Calculated properties

Within r²SCAN on HSE06 geometries, the Hf_Al–Sc_Al center in aluminium nitride (AlN) (charge 0, spin 1/2, about C1 symmetry, nucleus: Al with 4 N at 1.88 to 1.89 Å, 5.4 Å from the atom with the most spin) is found to have an e²qQ/h of ²⁷Al of 1.67 MHz and an atomic spin population (Voronoi partitioning) of 0.005 electrons.
Within r²SCAN on HSE06 geometries, the Niᵢ defect in α-aluminum(III) oxide (charge +1, spin 1/2, about Ci symmetry, nucleus: Al with 6 O at 1.83 to 1.99 Å, 3.7 Å from the atom with the most spin, mean of 2 alike) is found to have an e²qQ/h of ²⁷Al of -3.71 MHz and an atomic spin population (Voronoi partitioning) of -0.001 electrons.
Within DD-PBE0 on HSE06 geometries, the Al_Zr–F_O center in hafnium zirconate (HfZrO₄) (space group Pc) (polar orthorhombic phase, Hf and Zr in alternate (001) planes, charge -1, spin 1/2, on the O site with 1 Hf and 2 Zr at a mean 2.11 Å, about C1 symmetry, nucleus: Al with 5 O at 1.90 to 1.98 Å and 1 F at 1.93 Å, part of the defect, 3.95 Å from the atom with the most spin) is found to have an e²qQ/h of ²⁷Al of 4.38 MHz and an atomic spin population (Voronoi partitioning) of 0.000 electrons.